Simulation summary

Formula	Space group	System	Method	Remark	Surface energy σ [J/m^2]
orthorhombic manganese aluminum germanide	Pnma	(100) surface, t$_{film}$ = 6.2 Å	DFT (PBEsol)	doubtful: a missing or small moment may come from starting with too little spin, or none	2.44